| crystal | space group | case | functional | remark | result |
|---|---|---|---|---|---|
| single gas-phase pair of neutral Kr and W atoms | - | in the lowest electronic state located | scalar-relativistic r²SCAN | - | energy of the next electron configuration found above the lowest (3.25 Å apart) 0.74 eV |
| S at the Σ3 (112)[1-10] symmetric tilt grain boundary in fcc Rh | - | interstitial, 1.41 solute atoms per nm² | r²SCAN + Landauer transport | this method missed its lab check on pure metals' clean boundaries; may not be converged | specific resistance added to the clean boundary's -0.006 fΩ m²; specific resistance 0.362 fΩ m²; mean electron reflection probability 45.5 %; Landauer conductance per area 1.259 ×10¹⁵ S/m² |
| NiSi(111) slab with one Pt atom substituted at the Ni site 4.0 Å below its Ni/Si-terminated surface | - | c > a > b cell setting | rev-vdW-DF2 | - | height of Pt above the clean surface's top atoms -3.93 Å; displacement of Pt from the lattice site 0.05 Å; distance from Pt to the nearest Si 2.38 Å; distance from Pt to the nearest Ni 2.69 Å; Bader charge of Pt -1.47 e; largest displacement of a host atom 0.15 Å |
| CCHCCHCO* fragmentation step giving CHCCHC* + CO* on an Ir(111) slab | - | - | RPBE//rev-vdW-DF2 | - | activation barrier from the adsorbed reactant 0.74 eV |
| AlNi | Pm-3m, #221 | Zr_{Al} defect, element-rich limits at μ_i = μ_i(pure element) or where a vacancy formation energy reaches zero, other compounds neglected | optB86b-vdW on r²SCAN geometries | not checked against measurements | solution energy (Ni-rich, Zr from bulk Zr) -0.32 eV; solution energy (Al-rich, Zr from bulk Zr) 0.74 eV |
| aqueous cleavage of the Si-O bond of SiF2-O in the ring SiF2O(SiH2O)4 (a cluster model of SiO2) by OH⁻ | - | with 3 extra explicit water molecules and 1 M etchant, via an associative route | ωB97M-V/SMD//B3LYP-D4 | this method missed its lab check; no saddle was found, so a constrained structure stands in for it | electronic energy of the first transition state relative to the separated reactants (Si-O forms and H transfer) -31.3 kJ/mol |
| vapor-phase conversion of WOF4 and Al(CH3)3 into WO(CH3)F3 and Al(CH3)2F by exchange of ligands | - | - | ωB97X-D3(BJ) | - | W-F distance (reacting bond in the first reactant) 1.85 Å; W-F Mayer bond order (reacting bond in the first reactant) 1.02; Hirshfeld charge on the W in the first reactant 1.01 e; Al-C distance (reacting bond in the second reactant) 1.96 Å; Al-C Mayer bond order (reacting bond in the second reactant) 1.05; Hirshfeld charge on the Al in the second reactant 0.59 e |
| CH adsorbed on W(110) | - | - | rev-vdW-DF2 | this method missed its lab check | formation energy (against CH4(g) and H2(g)) -0.11 eV |
| hydrolysis of Si(OSiH3)(OH)2–OSiH3 (a cluster mimicking SiO2) at the Si–O bond promoted by H3PO4(aq) | - | with 3 extra explicit water molecules and 1 M etchant, via an associative route | PBE0-D3(BJ)/SMD//B3LYP-D4 | this method missed its lab check | Gibbs energy of the reactant complex relative to the separated reactants (25 °C) 14.4 kJ/mol; Gibbs energy of the first transition state relative to the separated reactants (Si-O forms and H transfer, 25 °C) 66.2 kJ/mol; Gibbs energy of the first intermediate relative to the separated reactants (adduct, 25 °C) 57.2 kJ/mol; Gibbs energy of the second intermediate relative to the separated reactants (adduct, 25 °C) 80.5 kJ/mol; Gibbs energy of the product complex relative to the separated reactants (25 °C) 27.1 kJ/mol |
| clean TiN(100) surface with an adsorbed Al_6 cluster | - | putative global minimum, unreacted with the surface | RPBE | the same calculation in r2SCAN+rVV10 missed its lab check; a larger cell may hold a lower, longer shape | energy to detach one atom as an isolated adatom 0.87 eV |
| β-Si3N4(0001) with 6.0 OH and 6.0 NH per nm² | - | etch step (*N)2(*NH)Si(OH) + H2O(g) → (*N)2Si(OH)2···*NH2 (H2O adding across the Si-N back bond (to *NH), with a neighbouring group of the surface as the proton's relay), 1.50 nm² cell | rev-vdW-DF2//r²SCAN+rVV10 | r2SCAN+rVV10 missed its lab check on barriers; the surface is metastable, as it has a lower form | activation barrier (from the adsorbed state) 1.71 eV; transition-state energy (relative to the separated reactants) 1.13 eV; reverse barrier 0.22 eV |
| W-doped (10-12)[1-210] symmetric tilt grain boundary in hcp Ru | - | replacing Ru, 2.92 solute atoms per nm² | DFT (r2SCAN) | - | shortest W-Ru distance 2.59 Å; Bader charge of the W solute 0.88 e; expansion normal to the boundary, relative to the clean one 0.02 Å |
| reaction Ru(C6H6)(chd)* → Ru(cyclo[CCHCHCHCHCH])(chd)* + H* on Ru/Si-terminated CsCl-type RuSi(110) | - | chd: 1,3-cyclohexadiene | optB88-vdW//rev-vdW-DF2 | the same calculation in rev-vdW-DF2 missed its lab check; the barrier may be too low, as DFT didn't follow the whole path | activation barrier from the adsorbed reactant 0.52 eV; energy of the transition state relative to the gas-phase reactant -0.39 eV |
| amorphous oxide with a metal composition of In:Ga:Zn = 2:1:2 | - | Zn atom (bonded to 3 O and 1 H; to 4 O without the defect; 1.94 Å from the defect) at an O vacancy holding one H (charge +1; as H on metal; the missing O was bonded to 1 In, 1 Ga and 1 Zn; nearest metals Ga at 1.8 Å, Zn at 1.9 Å, In at 2.2 Å, In at 3.5 Å and Ga at 3.5 Å) | DFT (r2SCAN) | such values missed their lab check; a learned potential made the glass | quadrupole coupling C_Q of ⁶⁷Zn 33.0 MHz; field-gradient asymmetry η 0.70 |
| an isolated pair of neutral Ag and Bi atoms | - | lowest electronic state found, head-on collision, by centre-of-mass energy | scalar-relativistic Hartree-Fock | not checked against measurements | distance of closest approach (at 300 eV) 1.030 Å; distance of closest approach (at 1000 eV) 0.770 Å; distance of closest approach (at 3000 eV) 0.565 Å |
| InGaZnO4 (amorphous, low density, 5.53 g/cm³) | - | O atom (bonded to 1 In, 1 Ga and 1 Zn; 2.90 Å from the defect) at an O vacancy (charge +2; the missing O was bonded to 1 Ga and 2 Zn; nearest metals Zn at 2.2 Å, Ga at 2.3 Å, Zn at 2.5 Å, Zn at 3.1 Å and Ga at 3.7 Å) | HSE06 on r²SCAN geometries | such values missed their lab check; a learned potential made the glass | quadrupole coupling C_Q of ¹⁷O 5.34 MHz |
| an O vacancy near the interface of SiO2 on 4H-SiC(1-100) | - | 1.2 Å into the amorphous SiO2 from interface 2, at a site bonded to 2 Si | hybrid DFT (HSE06) | one site in one model | net spin moment (charge state +1) 1 μB; shortest distance across the vacancy, Si-Si (charge state +1) 3.05 Å; largest Hirshfeld spin of one atom, on Si (charge state +1) 0.32 μB |
| clean Si(001)-2×1 with −3.0% in-plane biaxial strain | - | reaction Al (adatom) + Si (top layer) → Al (top layer) + Si (adatom) (an adatom's exchange into the top layer), slab model with a 2.22 nm² lateral cell | RPBE//r²SCAN+rVV10 | not checked against measurements | reaction energy 0.31 eV |
| vapor-phase conversion of CrO2Cl2 and Si2H6 into CrH(O)2Cl and SiH3SiH2Cl by exchange of ligands | - | - | r²SCAN-D4//ωB97X-D3(BJ) | not checked against measurements | activation enthalpy at 298 K (from separated reactants, singlet path) 99.8 kJ/mol |
| amorphous oxide with a metal composition of In:Ga:Zn = 1:1:4 | - | Zn atom (bonded to 4 O; to 5 O without the defect; 3.95 Å from the defect) at an O vacancy holding two H (charge 0; as two H on metals; the missing O was bonded to 2 Ga and 1 Zn; nearest metals Zn at 1.9 Å, Ga at 1.9 Å, Ga at 2.1 Å, Ga at 3.0 Å and Ga at 3.1 Å) | DFT (r2SCAN) | not checked against measurements; a learned potential made the glass; includes a lasting rearrangement of the glass; with the core hole its sign may differ | initial-state Zn 1s binding-energy shift (relative to its element's mean in the defect-free film) 0.11 eV; initial-state Zn 1s binding-energy shift (relative to the same atom without the defect) 0.69 eV |
| Q³ α-cristobalite SiO2(101) surface (4.9 SiOH nm⁻²) | - | band of the O-H stretch of OH bonded to Hf (the higher in wavenumber of 2 such; one mode per cell) at the reacting site after the step Hf-O-H* + SiCl4 → Hf-O-SiCl3* + HCl (earlier: HfCl4 binds at O-H and loses Cl as HCl, then H2O replaces the grafted group's Cl with OH, releasing HCl (three times)), computational cell 1.6 nm² in area | r²SCAN+rVV10 | the product may have lower forms | mean length of the stretching bonds 0.958 Å; Cartesian force constant between the bond's two atoms (along the bond) 51.4 eV/Å² |
| [Cu(SO4)2(H2O)4]²⁻ dianion in the aqueous phase | - | octahedral, doublet, ligand bound by 2 sulfuryl O; ligand, in any protonation state: sulfate | B3LYP-D4/C-PCM with no outer waters | - | bond length from Cu to the ligand's sulfuryl O 1.983 Å; shortest bond length from Cu to water 2.051 Å; longest bond length from Cu to water 2.418 Å |
| gas-phase dissociative ionization e⁻ + W(CO)4(NCMe) → W(CO)4 + MeCN⁺ + 2 e⁻ | - | NCMe: acetonitrile | PBE0-D3(BJ)//ωB97X-D3(BJ) | not checked against measurements | thermochemical threshold energy at 0 K 13.44 eV |
| polar o-phase (Pca21) HfO2 (111) film with 5 layers of metal ions and vacuum on both sides | - | polar axis: c, adsorbed H2O: 4 per face, cell area: 45 Å² | r²SCAN on r²SCAN+rVV10 geometries | not checked against measurements; includes the effect of the field from its faces' net charge | excess energy per surface area (mean of both faces, relative to the crystal and free H2O at 0 K) -0.195 J/m²; energy relative to the bulk monoclinic (P21/c) phase and free H2O at 0 K 6.9 meV per cation |
| gas-phase reaction BiMe3 → BiMe2 + Me | - | - | a collision-limit estimate on ωB97M(2)//PBE0-D3(BJ) | not checked against measurements | log10 of an upper bound on the high-pressure rate constant in s⁻¹ (200 °C) -5.9; log10 of an upper bound on the high-pressure rate constant in s⁻¹ (300 °C) -1.7; log10 of an upper bound on the high-pressure rate constant in s⁻¹ (400 °C) 1.3 |
| the gas-phase dissociative electron attachment e⁻ + SiMe3(OMe) → SiMe2(OMe) + CH3⁻ | - | - | ωB97M-V//ωB97X-D3(BJ) | not checked against measurements | thermochemical threshold energy at 0 K 4.01 eV |
| amorphous Ta2O5 with 4.7 OH/nm² | - | reaction O-H* + Hf(NMe2)4 → O-Hf(NMe2)3* + HNMe2 (Hf(NMe2)4 = tetrakis(dimethylamido)hafnium) at a full inhibitor layer of bis(dimethylamino)dimethylsilane (bound by SiMe2(NMe2)2 + H* → SiC4H12N* + C2H7N; 3.1 per nm²), less one molecule per cell,, 1.27 nm² of surface per supercell | rev-vdW-DF2//r²SCAN+rVV10 | not checked against measurements; one patch of a glass that a learned potential made; the slab has a lower form | reaction energy (from the separated reactants to the adsorbed products) -1.02 eV; reaction energy (from the separated reactants to the separated products) -0.96 eV |
| aqueous conversion of [YF3(H2O)4] (capped octahedral, singlet) to [YF3(H2O)5] (dodecahedral, singlet) | - | H₂O(l) used to balance the equation | ωB97M-V/SMD//B3LYP-D4 with no outer waters | not checked against measurements | standard Gibbs energy change at 25 °C 8.6 kJ/mol |
| non-crystalline In-Ga oxide of metal composition In:Ga = 3:1 | - | O atom (bonded to 4 In; 3.62 Å from the defect) at an O vacancy holding two H (charge 0; as two H on metals; the missing O was bonded to 2 In and 2 Ga; nearest metals Ga at 2.1 Å, In at 2.1 Å, Ga at 2.2 Å, In at 2.5 Å and Ga at 3.3 Å) | LAK on r²SCAN geometries | such values missed their lab check; a learned potential made the glass | quadrupole coupling C_Q of ¹⁷O -1.64 MHz |
| otherwise clean Si(001)-2×1 with in-plane strain ε∥ = −3.0% | - | reaction SiH3* → SiH2* + H* (decomposition of an adsorbed fragment; the group's H moves to a surface Si atom that is three or more bonds from its site, and its Si atom bonds to a surface Si atom that is two bonds from its site) at the two atoms of one dimer (Si-SiH3 and Si-H), slab model with a 2.22 nm² lateral cell | r²SCAN+rVV10 | a state with two lone dangling bonds may have a lower, spin-polarized form | length of the new H-Si bond in the product 1.49 Å; length of the new Si-Si bond in the product 2.39 Å |
| gaseous ZrClI⁺ | - | doublet, cation of: chloroiodozirconium | ωB97X-D3(BJ) | - | harmonic wavenumber (mode 1 of 3 in ascending order) 77 cm-1; harmonic wavenumber (mode 2 of 3 in ascending order) 293 cm-1; harmonic wavenumber (mode 3 of 3 in ascending order) 470 cm-1 |
| V_O in a-In-Zn-O (In:Zn = 5:1) | - | 174-atom cell, configuration 1 | HISS + transition-state theory with r²SCAN prefactors | a learned potential made the glass; not checked against measurements | activation energy of the defect's diffusivity (charge +2, 100 to 400 °C) 1.14 eV; log10 of the diffusivity's Arrhenius prefactor in cm²/s (charge +2, 100 to 400 °C) -1.6 |